Simulation summary

PBE0-D3(BJ) predicts that the gas-phase reaction VOF3 → VOF2 + F has a V-L bond length in the reactant (L = leaving ligand, bound through F) of 1.713 Å, an overall Wiberg-Mayer bond order between the leaving ligand and the rest of the complex of 0.83, a compliance-based force constant of the bond that breaks of 501 N/m, a QTAIM charge of the leaving ligand in the reactant of -0.58 e and a non-ZPE-corrected dissociation energy to fragments in their unrelaxed geometries of 501 kJ/mol.
DFT (r2SCAN) predicts that V_Ge near the interface of Si0.5Ge0.5 grown pseudomorphically on Si(001) (0.7 Å into the Si0.5Ge0.5 from interface 1, at a site bonded to 1 Ge + 3 Si) (remark: one site in one model; a nearby site is lower; a lower state of another sort isn't counted; includes a wider rearrangement of the stack; the same calculation in HSE06 missed its lab check) has a thermodynamic charge transition level ε(0/-1) referenced to the Si0.5Ge0.5 valence band maximum of 0.17 eV and a thermodynamic charge transition level ε(-1/-2) referenced to the Si0.5Ge0.5 valence band maximum of 0.25 eV.
DFT (r2SCAN) gives an O atom (bonded to 3 In and 1 Zn; 3.17 Å from the defect) at an O vacancy holding one H (charge +1; as H on metal; the missing O was bonded to 4 In; nearest metals In at 2.1 Å, In at 2.3 Å, In at 2.3 Å, In at 2.5 Å and Ga at 3.5 Å) in amorphous In-Ga-Zn oxide (In:Ga:Zn = 3:1:2) (remark: such values missed their lab check; a learned potential made the glass) a ¹⁷O quadrupole coupling constant (C_Q) of -1.94 MHz and an asymmetry parameter of the nuclear quadrupole interaction of 0.61.
r²SCAN on HSE06 geometries predicts that interstitial Ta in beta-Si3N4 (space group P63/m) (charge 0, spin 1/2, about S6 symmetry, nucleus: Si with 4 N at 1.74 to 1.76 Å, 2.76 Å from the atom with the most spin, mean of 6 alike) has a spin-up minus spin-down electron count in the atom's Voronoi cell of 0.000 electrons.